tetragonal Ba$_{2}$Pd$_{4}$AuGe$_{3}$ [P$\bar{4}$m2, #115] / r²SCAN / unit-cell edge length a: 4.574 Å / c lattice constant: 10.25 Å